Al4 Cu1 Pd2 [Cmmm, no. 65] by GGA-PBEsol (remark: without LO-TO splitting) → highest Γ-point phonon frequency 338 cm⁻¹